| formula | symmetry | method | average volume per atom [Å3/atom] |
|---|---|---|---|
| H2Pb2SOI2 | Cm | rVV10 | 25.2 |
| RhPt2Sn2 | P-3m1 | DFT-LDA | 18.6 |
| TaSi | P-6m2 | DFT (PBEsol) | 15.6 |
| La2Ba2S3OCl2 | Pm | HSE06 hybrid DFT | 33.6 |